DD-r2SCANH gives In1 N2 Sc1 in R-3m a theoretical band gap of 2.1 eV.
MS-PBEl gives F1 Mg1 O2 Sb1 in P21/m an average electron effective mass of 1.15 m₀.